First-principles data

formula & symmetry & method & result \\
\hline
TaNb$_2$N$_3$ & Immm & PET-MAD-S 1.6 (machine-learned potential) & volume 11 Å³ per atom \\
PtCuSn2 & P-3m1 & r²SCAN+rVV10 & density of states within about 0.2 eV of the Fermi level 0.310 states/eV per atom; mean Fermi velocity 10.56 10⁵ m/s \\